Relaxed structures from a DFT study of these cases:
- C on O's site with added H near the interface of amorphous HfO2 on amorphous InGa3Zn2O8
- C on O's site near the interface of amorphous HfO2 on amorphous InGa3Zn2O8

They can include metastable forms and reference structures, such as a clean host or a free molecule. Learned potentials proposed many of the starting structures, and made any amorphous part.

A periodic cell (CGa30Hf40In10O159Zn20, charge +2), relaxed in HSE06:
260
Lattice="11 0 0 0 11 0 0 0 25.96" pbc="T T T"
Ga 0.896 4.852 0.191
O 0.642 1.308 0.409
Ga 1.85 9.307 0.572
O 4.545 5.717 0.693
O 0.662 7.923 0.736
O 4.345 10.964 0.673
O 10.271 5.815 0.932
O 3.512 8.436 0.922
Zn 4.774 1.884 0.998
In 9.766 2.413 1.134
O 7.674 9.935 1.313
Zn 7.286 0.833 1.709
O 1.85 5.479 1.692
O 7.233 5.844 1.668
Zn 7.111 7.938 1.812
In 9.758 9.822 1.863
O 1.006 10.304 1.923
O 6.231 2.599 2.14
Zn 5.746 4.565 2.055
Ga 4.536 9.756 2.119
Ga 1.41 1.261 2.151
O 3.162 1.998 2.186
Ga 0.517 6.745 2.264
O 9.094 7.789 2.332
O 0.603 2.998 2.422
O 9.335 0.835 2.501
Ga 8.911 5.552 2.541
In 3.48 6.75 2.467
O 8.895 3.682 2.568
Zn 2.643 3.818 2.705
O 5.256 8.046 2.875
O 5.786 0.031 3.02
O 1.71 7.829 3.158
O 4.269 4.896 3.355
O 3.331 10.144 3.448
O 10.597 5.752 3.544
Zn 7.547 2.834 3.638
Zn 4.052 0.981 3.709
Ga 1.491 9.644 3.712
Ga 0.203 4.042 3.925
O 10.314 9.628 4.008
O 1.183 0.717 4.059
O 8.159 6.04 4.276
In 10.105 0.778 4.522
In 9.085 7.922 4.481
Ga 6.774 10.624 4.491
O 1.942 4.27 4.576
Ga 5.513 7.831 4.722
O 7.137 8.858 4.679
O 3.508 6.874 4.868
O 8.05 0.936 4.966
O 10.296 2.912 5.054
O 6.626 3.532 5.124
Ga 3.523 5.025 5.155
O 3.704 1.894 5.306
Ga 7.239 5.163 5.573
O 1.649 9.359 5.579
O 5.918 6.41 5.773
O 5.919 0.202 6.01
In 1.922 1.158 6.023
Ga 2.807 8.068 6.05
Zn 5.116 2.813 6.185
O 4.615 8.663 6.331
O 9.756 7.884 6.438
O 10.826 0.309 6.581
Zn 0.024 9.321 6.663
Ga 7.515 1.064 6.792
Ga 10.495 3.323 6.829
O 4.129 4.468 6.837
O 10.549 5.119 7.121
Ga 4.792 10.329 7.125
O 1.115 2.58 7.333
O 7.972 5.147 7.283
O 3.094 10.986 7.443
Zn 5.639 7.205 7.474
O 6.351 2.239 7.629
O 9.127 2.27 7.608
Ga 9.16 6.561 7.572
O 2.075 7.514 7.643
O 8.36 10.726 7.837
Zn 0.988 5.923 7.913
Ga 9.962 0.602 8.276
O 7.417 7.582 8.273
O 5.845 10.27 8.618
In 7.731 3.559 8.718
Ga 4.27 4.634 8.734
O 0.419 9.883 8.702
Ga 7.503 9.351 8.864
Ga 2.248 10.315 8.94
Zn 1.929 2.499 9.007
O 4.579 6.643 9.032
O 10.28 6.923 9.103
Zn 5.567 1.317 9.207
O 2.354 5.405 9.236
O 3.85 2.878 9.37
Ga 2.819 7.36 9.39
O 6.053 4.617 9.507
O 3.473 9.114 9.604
Ga 10.757 8.686 9.995
O 2.094 0.737 10.051
O 9.879 1.043 10.138
O 8.974 9.29 10.134
O 7.113 2.08 10.178
O 9.11 4.176 10.212
In 6.495 6.533 10.181
O 1.048 3.074 10.636
Ga 9.704 5.879 10.561
O 1.35 7.822 10.617
O 6.432 8.667 10.602
Ga 4.845 9.65 10.795
O 4.987 0.452 10.852
Ga 1.838 4.732 10.921
Ga 8.249 0.971 11.096
Zn 0.573 0.544 11.191
O 8.314 6.845 11.173
In 3.562 1.821 11.322
O 0.149 5.353 11.579
Zn 6.539 3.312 11.673
Ga 8.027 8.764 11.712
In 10.184 3.139 11.758
O 0.157 9.703 11.889
O 5.93 6.084 12.333
O 7.894 10.637 12.285
O 4.611 3.174 12.511
Ga 1.134 8.155 12.544
O 4.393 9.008 12.465
O 8.065 2.149 12.588
Ga 3.32 4.559 12.737
C 6.569 5.034 12.699
O 10.982 1.485 12.844
O 2.717 0.764 12.904
O 2.125 6.571 13.062
O 10.572 7.422 13.29
Zn 5.746 7.91 13.353
O 7.611 8.281 13.422
O 1.632 3.763 13.493
Zn 10.387 10.577 13.455
O 9.79 4.146 13.573
Hf 0.297 5.546 13.703
Zn 3.414 10.102 13.689
O 6.869 4.926 13.953
Hf 7.511 0.854 14.144
Hf 1.648 1.87 14.158
O 1.951 8.748 14.245
O 4.03 5.228 14.368
Zn 8.955 7.586 14.518
O 5.937 2.056 14.921
Hf 3.052 7.037 14.862
O 9.049 10.788 14.854
O 0.639 0.079 15.033
O 4.923 7.879 15.096
O 9.797 5.952 15.249
O 6.157 10.56 15.196
O 8.628 2.22 15.329
Hf 5.154 3.856 15.309
Hf 8.655 4.225 15.287
O 3.373 2.422 15.36
O 1.451 5.778 15.436
O 3.221 10.626 15.572
O 0.718 2.435 15.962
Hf 4.74 0.767 16.223
Hf 10.125 1.083 16.155
O 7.853 7.742 16.306
Hf 1.435 9.579 16.268
O 6.899 4.654 16.379
Hf 6.172 8.925 16.431
O 2.667 7.89 16.677
O 10.838 7.982 16.667
Hf 0.104 5.957 16.896
O 9.841 4.277 17.01
Hf 2.315 2.99 17.155
O 4.404 3.9 17.152
O 10.427 10.429 17.351
O 6.12 1.362 17.655
Hf 9.18 8.623 17.742
O 4.944 9.983 17.703
O 5.442 7.439 17.768
O 3.612 1.605 17.879
O 1.597 4.703 17.931
Hf 6.8 6.024 17.89
O 7.582 9.857 17.874
O 9.617 1.748 18
O 2.202 10.098 18.003
Hf 3.554 8.284 18.477
O 1.243 2.016 18.619
O 8.381 6.917 18.736
Hf 5.319 2.886 18.831
Hf 10.448 3.467 18.888
O 10.762 5.881 18.923
O 6.022 4.86 19.221
O 1.647 7.739 19.208
Hf 6.527 0.102 19.295
Hf 10.116 0.241 19.323
Hf 2.761 0.522 19.42
O 3.695 6.383 19.506
O 10.108 8.986 19.492
O 8.87 4.337 19.849
O 6.979 2.211 19.87
Hf 1.703 5.772 19.861
O 4.747 1.017 20.037
O 3.457 9.558 20.137
O 0.877 10.889 20.272
O 8.364 10.92 20.254
O 4.2 3.465 20.403
O 10.041 1.997 20.468
O 0.714 3.995 20.46
Hf 9.454 6.238 20.462
Hf 0.89 8.873 20.683
O 6.227 9.741 20.922
Hf 4.635 5.356 21.102
O 2.471 1.647 21.196
O 0.299 6.844 21.294
Hf 7.766 3.322 21.355
O 8.241 7.598 21.373
Hf 0.651 2.269 21.603
O 2.614 5.662 21.689
O 6.574 4.913 21.793
Hf 8.155 9.576 21.839
O 5.305 7.181 21.922
Hf 4.469 9.103 21.901
Hf 4.303 2.059 22.05
O 10.312 9.528 21.993
O 9.002 5.258 22.24
O 2.325 8.469 22.152
O 6.305 2.22 22.53
O 4.325 0.007 22.563
O 4.225 4.02 22.869
Hf 7.188 6.605 22.866
O 8.763 2.715 23.028
Hf 1.668 6.784 23.094
O 0.509 3.441 23.2
O 0.486 0.911 23.277
O 7.186 8.643 23.448
O 8.69 10.678 23.542
Hf 10.694 10.159 23.835
Hf 9.67 4.338 23.941
O 0.335 8.204 23.965
O 4.332 8.928 24.035
O 3.212 1.724 24.064
Hf 7.153 2.164 24.442
O 5.834 5.942 24.414
O 3.147 6.367 24.381
O 0.341 5.774 24.488
O 8.615 6.411 24.506
Hf 3.953 10.864 24.591
O 6.118 0.28 24.706
Hf 1.307 2.178 24.715
Hf 4.168 4.462 24.787
O 1.96 10.272 24.987
O 8.043 3.895 25.101
Hf 7.502 9.897 25.155
O 5.435 2.987 25.395
Hf 10.217 7.328 25.395
Hf 4.67 7.438 25.365
O 2.359 3.831 25.488
O 10.705 3.481 25.576
O 9.619 9.352 25.561
Zn 7.262 5.517 25.759
O 8.262 1.261 25.919
O 6.389 8.267 25.937

A periodic cell (CGa30Hf40In10O159Zn20, charge +2), relaxed in HSE06:
260
Lattice="11 0 0 0 11 0 0 0 25.96" pbc="T T T"
Ga 0.886 4.843 0.203
O 0.64 1.312 0.417
Ga 1.85 9.307 0.583
O 4.548 5.713 0.692
O 0.652 7.931 0.746
O 4.353 10.965 0.681
O 10.271 5.814 0.94
O 3.514 8.436 0.924
Zn 4.779 1.885 1.008
In 9.762 2.416 1.143
O 7.674 9.936 1.314
Zn 7.288 0.833 1.72
O 1.855 5.487 1.69
O 7.242 5.85 1.674
Zn 7.117 7.942 1.818
In 9.762 9.827 1.869
O 1.012 10.31 1.933
Zn 5.758 4.569 2.062
Ga 4.547 9.764 2.127
Ga 1.417 1.271 2.155
O 3.169 2.006 2.191
O 6.236 2.607 2.15
Ga 0.527 6.753 2.269
O 9.099 7.799 2.34
O 0.612 3.012 2.421
O 9.339 0.838 2.509
In 3.488 6.76 2.467
O 8.9 3.687 2.581
Ga 8.919 5.558 2.551
Zn 2.659 3.83 2.705
O 5.268 8.058 2.873
O 5.797 0.044 3.037
O 1.724 7.837 3.159
O 4.283 4.913 3.355
O 10.609 5.761 3.548
O 3.342 10.156 3.454
Zn 4.062 0.994 3.72
Zn 7.549 2.842 3.652
Ga 1.504 9.652 3.72
Ga 0.225 4.057 3.926
O 10.321 9.642 4.018
O 1.197 0.733 4.064
O 8.176 6.054 4.285
In 10.119 0.791 4.531
In 9.088 7.941 4.489
Ga 6.785 10.649 4.515
O 1.964 4.29 4.574
Ga 5.518 7.847 4.722
O 7.142 8.879 4.689
O 3.54 6.9 4.871
O 8.066 0.962 4.979
O 10.336 2.924 5.065
O 6.642 3.556 5.138
Ga 3.546 5.045 5.155
O 3.724 1.929 5.308
Ga 7.263 5.182 5.593
O 1.659 9.36 5.582
O 5.942 6.431 5.777
O 5.942 0.235 6.037
In 1.938 1.195 6.024
Ga 2.826 8.084 6.06
Zn 5.142 2.826 6.208
O 4.633 8.7 6.338
O 9.768 7.908 6.443
O 10.86 0.341 6.589
Zn 0.037 9.345 6.667
Ga 7.541 1.102 6.812
Ga 10.531 3.349 6.836
O 4.147 4.491 6.835
O 10.612 5.145 7.12
Ga 4.816 10.364 7.157
O 8.025 5.168 7.295
O 3.11 0.016 7.424
O 1.149 2.613 7.364
Zn 5.666 7.266 7.456
O 9.167 2.299 7.614
Ga 9.227 6.564 7.567
O 2.108 7.505 7.647
O 6.393 2.282 7.654
O 8.395 10.763 7.844
Zn 1.038 5.907 7.985
Ga 10.001 0.636 8.292
O 7.425 7.629 8.276
Ga 4.339 4.671 8.722
O 0.438 9.876 8.686
O 5.864 10.322 8.656
In 7.8 3.581 8.754
Ga 7.53 9.4 8.867
Ga 2.258 10.34 8.912
Zn 2.036 2.553 8.994
O 4.62 6.683 9.017
O 10.312 6.916 9.119
Zn 5.588 1.426 9.271
O 2.424 5.431 9.295
O 3.957 2.909 9.351
Ga 2.863 7.4 9.386
O 6.121 4.667 9.492
O 3.506 9.157 9.568
O 2.08 0.755 10.015
Ga 10.794 8.682 9.988
O 9.971 1.099 10.148
In 6.528 6.604 10.126
O 9.008 9.27 10.102
O 7.213 2.103 10.204
O 9.276 4.139 10.203
Ga 9.746 5.875 10.586
O 1.394 7.825 10.612
O 6.464 8.735 10.627
O 1.488 3.11 10.783
Ga 4.862 9.736 10.765
O 4.953 0.541 10.88
Ga 2.035 4.881 11.065
Zn 0.635 0.442 11.221
Ga 8.359 1.048 11.176
O 8.322 6.818 11.175
In 3.491 1.916 11.354
O 0.246 5.33 11.541
In 10.505 3.186 11.707
Zn 6.613 3.316 11.749
Ga 8.086 8.769 11.698
O 0.134 9.656 11.878
O 5.781 6.059 12.27
O 8.207 10.623 12.324
O 4.364 9.071 12.424
O 4.722 3.195 12.499
Ga 3.943 4.887 12.478
Ga 1.087 8.133 12.556
O 7.838 2.079 12.703
C 6.696 5.136 12.658
O 10.895 1.43 12.787
O 2.648 0.791 12.89
O 2.091 6.567 13.057
O 10.512 7.353 13.211
Zn 5.705 7.968 13.298
O 1.408 3.696 13.424
O 7.571 8.305 13.39
Zn 10.16 10.57 13.379
O 9.747 4.113 13.496
Hf 0.313 5.478 13.706
Zn 3.335 10.117 13.655
O 7.218 5.314 13.771
Hf 7.429 0.85 14.243
Hf 1.542 1.872 14.151
O 1.907 8.729 14.247
O 4.105 5.261 14.332
Zn 8.894 7.496 14.444
Hf 3.015 7.02 14.855
O 8.949 10.751 14.947
O 0.536 0.057 15.004
O 5.833 2.009 15.002
O 4.879 7.88 15.049
Hf 8.628 4.214 15.202
O 9.807 5.912 15.216
O 6.069 10.504 15.191
O 8.563 2.213 15.36
O 3.25 2.428 15.365
Hf 4.947 3.759 15.363
O 1.449 5.728 15.447
O 3.117 10.631 15.552
O 0.628 2.413 15.978
Hf 10.054 1.038 16.168
O 6.783 4.63 16.19
Hf 4.674 0.659 16.269
O 7.822 7.673 16.287
Hf 1.371 9.57 16.253
Hf 6.141 8.858 16.404
O 2.621 7.869 16.664
O 10.796 7.949 16.665
Hf 0.061 5.925 16.887
O 9.738 4.293 17.016
Hf 2.221 2.911 17.186
O 4.276 3.864 17.2
O 10.403 10.399 17.369
O 4.867 9.911 17.635
O 6.074 1.302 17.677
O 5.408 7.368 17.725
Hf 9.137 8.585 17.742
Hf 6.789 5.966 17.784
O 3.556 1.547 17.895
O 1.494 4.621 17.945
O 7.522 9.801 17.876
O 9.557 1.722 18.015
O 2.159 10.057 18.003
Hf 3.521 8.241 18.454
O 1.157 1.923 18.637
O 8.333 6.874 18.712
Hf 5.288 2.842 18.838
Hf 10.396 3.444 18.874
O 10.728 5.885 18.919
O 6.055 4.773 19.106
O 1.633 7.704 19.218
Hf 6.535 0.087 19.324
Hf 10.129 0.227 19.324
Hf 2.743 0.454 19.445
O 3.665 6.317 19.493
O 10.079 8.939 19.491
O 6.962 2.168 19.884
O 8.85 4.312 19.862
Hf 1.664 5.737 19.863
O 4.729 0.986 20.049
O 3.482 9.52 20.114
O 8.371 10.887 20.248
O 0.869 10.836 20.306
O 4.205 3.449 20.417
Hf 9.409 6.223 20.445
O 10.014 1.971 20.48
O 0.678 3.969 20.452
Hf 0.839 8.82 20.688
O 6.218 9.738 20.943
Hf 4.589 5.345 21.119
O 2.451 1.639 21.187
O 0.264 6.809 21.303
Hf 7.737 3.304 21.358
O 8.206 7.586 21.361
Hf 0.628 2.256 21.6
O 2.578 5.638 21.693
O 6.544 4.909 21.753
Hf 8.142 9.559 21.848
O 5.277 7.168 21.924
Hf 4.451 9.087 21.901
O 10.284 9.493 22.007
Hf 4.28 2.044 22.059
O 2.308 8.447 22.139
O 8.96 5.254 22.244
O 6.28 2.217 22.541
O 4.298 10.993 22.565
O 4.202 4.015 22.878
Hf 7.173 6.586 22.86
O 8.742 2.709 23.031
Hf 1.654 6.772 23.104
O 0.489 3.432 23.198
O 0.471 0.9 23.284
O 7.181 8.623 23.456
O 8.677 10.672 23.547
Hf 10.679 10.149 23.837
Hf 9.654 4.335 23.939
O 0.338 8.199 23.977
O 4.321 8.922 24.038
O 3.201 1.718 24.064
Hf 7.144 2.159 24.449
O 5.827 5.933 24.41
O 3.14 6.36 24.383
O 0.33 5.767 24.494
O 8.611 6.408 24.507
Hf 3.947 10.858 24.597
O 6.112 0.271 24.705
Hf 1.293 2.174 24.715
Hf 4.158 4.455 24.796
O 1.96 10.272 24.999
O 8.029 3.897 25.1
Hf 7.494 9.887 25.159
O 5.425 2.979 25.4
Hf 10.211 7.322 25.403
Hf 4.667 7.433 25.366
O 2.348 3.825 25.492
O 10.691 3.478 25.576
O 9.612 9.348 25.562
Zn 7.258 5.523 25.763
O 8.254 1.266 25.929
O 6.385 8.259 25.943

A periodic cell (CGa30Hf40In10O159Zn20, charge +1, net moment 1 μB), relaxed in HSE06:
260
Lattice="11 0 0 0 11 0 0 0 25.96" pbc="T T T"
Ga 0.897 4.847 0.181
O 0.637 1.293 0.409
Ga 1.844 9.304 0.58
O 4.54 5.716 0.696
O 0.662 7.914 0.724
O 4.341 10.962 0.672
O 10.264 5.811 0.923
O 3.509 8.438 0.916
Zn 4.772 1.88 1
In 9.762 2.409 1.133
O 7.675 9.937 1.319
Zn 7.282 0.834 1.714
O 1.844 5.472 1.681
O 7.224 5.845 1.67
Zn 7.105 7.94 1.825
In 9.755 9.822 1.873
O 0.999 10.295 1.934
O 6.23 2.598 2.14
Zn 5.746 4.563 2.081
Ga 4.529 9.758 2.12
Ga 1.405 1.249 2.157
O 3.155 1.994 2.181
Ga 0.514 6.741 2.253
O 9.092 7.789 2.329
O 0.592 2.984 2.414
O 9.329 0.84 2.508
Ga 8.909 5.559 2.534
In 3.474 6.752 2.464
O 8.889 3.686 2.559
Zn 2.643 3.815 2.699
O 5.241 8.055 2.876
O 5.777 0.035 3.018
O 1.711 7.829 3.13
O 4.253 4.909 3.351
O 3.321 10.153 3.445
O 10.598 5.751 3.532
Zn 7.557 2.823 3.646
Zn 4.049 0.984 3.714
Ga 1.494 9.627 3.734
Ga 0.195 4.041 3.904
O 10.3 9.633 4.007
O 1.176 0.717 4.068
O 8.169 6.051 4.259
In 10.095 0.784 4.534
In 9.074 7.933 4.491
Ga 6.762 10.631 4.497
O 1.93 4.265 4.552
Ga 5.467 7.859 4.735
O 7.12 8.864 4.667
O 3.485 6.894 4.876
O 8.032 0.955 4.962
O 10.271 2.948 5.051
O 6.594 3.567 5.081
Ga 3.489 5.05 5.152
O 3.697 1.923 5.291
Ga 7.231 5.183 5.542
O 1.633 9.29 5.583
O 5.911 6.422 5.742
O 5.898 0.201 6.01
In 1.919 1.2 6.024
Ga 2.787 8.022 6.134
Zn 5.084 2.874 6.177
O 4.598 8.671 6.349
O 9.772 7.868 6.433
O 10.83 0.305 6.556
Zn 0.032 9.3 6.684
Ga 7.479 1.069 6.797
Ga 10.476 3.384 6.823
O 4.087 4.51 6.822
Ga 4.761 10.347 7.14
O 7.976 5.175 7.244
O 1.079 2.608 7.311
O 10.551 5.128 7.312
O 3.044 10.973 7.396
Zn 5.708 7.196 7.462
O 6.345 2.301 7.579
O 9.121 2.295 7.578
Ga 9.111 6.626 7.619
O 2.055 7.456 7.717
O 8.34 10.738 7.82
Ga 9.957 0.617 8.218
O 7.449 7.656 8.21
Zn 0.922 5.927 8.262
O 5.804 10.379 8.635
In 7.725 3.597 8.655
Ga 4.251 4.67 8.739
O 0.395 9.842 8.676
O 4.554 6.652 8.918
Ga 7.45 9.388 8.879
Ga 2.209 10.337 8.915
Zn 1.831 2.643 9.004
Zn 5.537 1.503 9.2
O 3.808 2.894 9.175
O 10.181 6.934 9.209
O 6.046 4.639 9.482
Ga 2.853 7.4 9.459
O 2.36 5.494 9.578
O 3.467 9.179 9.593
O 2.022 0.792 9.977
Ga 10.711 8.722 10.03
O 9.963 0.989 10.054
O 7.264 2.001 10.079
O 8.924 9.338 10.182
In 6.247 6.559 10.333
O 8.927 4.144 10.383
O 6.386 8.778 10.517
Ga 9.535 5.876 10.646
O 1.327 7.878 10.606
O 1.122 3.162 10.717
Ga 4.851 9.88 10.714
O 4.876 0.704 10.797
Ga 8.356 0.839 11.009
Zn 0.568 0.491 11.153
In 3.386 2.036 11.208
O 8.123 6.84 11.204
Ga 1.834 4.827 11.326
Zn 7.29 3.383 11.534
O 0.009 5.37 11.613
O 3.48 4.061 11.723
Ga 7.904 8.772 11.713
In 10.311 3.116 11.904
O 4.943 6.658 11.942
O 0.119 9.687 11.871
O 7.702 10.641 12.249
O 4.425 9.395 12.421
O 8.463 1.991 12.504
Ga 1.108 8.103 12.498
Ga 4.636 5.036 12.704
O 0.09 1.375 12.838
O 2.856 1.037 12.934
O 2.052 6.406 12.886
C 6.314 4.147 12.982
Zn 5.568 8.054 13.206
O 10.517 7.465 13.303
O 1.256 3.776 13.38
O 7.479 8.243 13.411
Zn 10.461 10.544 13.487
O 9.63 4.215 13.598
Zn 3.352 10.276 13.649
Hf 0.183 5.559 13.738
Hf 7.522 0.821 14.092
Hf 1.633 2.011 14.146
O 1.977 8.711 14.122
O 6.898 4.43 14.175
O 4.127 5.302 14.541
Zn 8.867 7.572 14.483
Hf 3.034 7.017 14.791
O 9.055 10.766 14.809
O 5.875 1.972 14.9
O 4.873 7.938 15.031
O 0.663 0.07 15.056
O 6.219 10.543 15.218
O 8.618 2.182 15.326
O 9.753 5.975 15.32
O 3.349 2.506 15.369
Hf 5.221 3.838 15.389
Hf 8.642 4.197 15.36
O 1.426 5.809 15.4
O 3.221 10.61 15.559
O 0.716 2.434 15.99
Hf 10.129 1.066 16.147
Hf 4.757 0.725 16.22
O 7.863 7.769 16.287
Hf 1.455 9.563 16.251
Hf 6.15 8.875 16.367
O 6.928 4.645 16.554
O 2.684 7.87 16.625
O 10.867 7.993 16.69
Hf 0.121 5.967 16.91
O 9.906 4.263 17.051
Hf 2.342 2.989 17.172
O 4.414 3.87 17.25
O 10.395 10.424 17.353
O 6.116 1.348 17.669
O 5.422 7.411 17.741
Hf 9.172 8.624 17.728
O 4.939 9.948 17.67
O 3.603 1.554 17.866
O 1.633 4.719 17.934
O 7.574 9.842 17.9
O 9.629 1.741 18.002
Hf 6.775 6.011 17.995
O 2.188 10.072 17.993
Hf 3.556 8.269 18.448
O 1.255 2.018 18.65
O 8.39 6.92 18.747
Hf 5.31 2.857 18.864
Hf 10.464 3.456 18.893
O 10.779 5.876 18.941
O 1.653 7.724 19.194
Hf 6.534 0.076 19.288
Hf 10.108 0.231 19.322
O 6.003 4.855 19.335
Hf 2.756 0.506 19.417
O 3.708 6.388 19.524
O 10.108 8.976 19.492
O 6.99 2.197 19.881
O 8.873 4.335 19.857
Hf 1.721 5.762 19.862
O 4.745 1.004 20.039
O 3.467 9.543 20.118
O 0.873 10.873 20.263
O 8.362 10.913 20.266
O 4.175 3.443 20.428
O 10.04 1.986 20.48
O 0.727 3.989 20.473
Hf 9.468 6.234 20.466
Hf 0.885 8.859 20.664
O 6.228 9.722 20.923
Hf 4.647 5.336 21.12
O 2.47 1.61 21.21
O 0.309 6.842 21.301
Hf 7.77 3.312 21.357
O 8.242 7.588 21.381
Hf 0.657 2.26 21.599
O 2.62 5.654 21.699
O 6.581 4.892 21.848
Hf 8.156 9.567 21.842
O 5.314 7.168 21.93
Hf 4.466 9.087 21.889
O 10.31 9.521 21.992
Hf 4.298 2.042 22.061
O 2.326 8.465 22.143
O 9.02 5.256 22.247
O 6.303 2.201 22.534
O 4.327 10.987 22.564
O 4.225 4.005 22.885
Hf 7.196 6.597 22.877
O 8.76 2.707 23.033
Hf 1.672 6.783 23.09
O 0.508 3.426 23.203
O 0.486 0.901 23.279
O 7.194 8.637 23.46
O 8.69 10.675 23.543
Hf 10.692 10.152 23.831
Hf 9.672 4.327 23.942
O 0.332 8.198 23.961
O 4.33 8.913 24.03
O 3.212 1.704 24.066
Hf 7.148 2.158 24.443
O 5.835 5.94 24.426
O 3.146 6.361 24.386
O 0.341 5.767 24.484
O 8.612 6.399 24.513
Hf 3.952 10.846 24.59
O 6.115 0.273 24.708
Hf 1.307 2.164 24.717
Hf 4.168 4.461 24.797
O 1.958 10.262 24.99
O 8.047 3.884 25.108
Hf 7.504 9.896 25.162
O 5.434 2.982 25.397
Hf 10.214 7.324 25.391
Hf 4.671 7.434 25.37
O 2.36 3.819 25.486
O 10.709 3.471 25.577
O 9.617 9.347 25.562
Zn 7.26 5.501 25.766
O 8.258 1.249 25.918
O 6.384 8.273 25.947
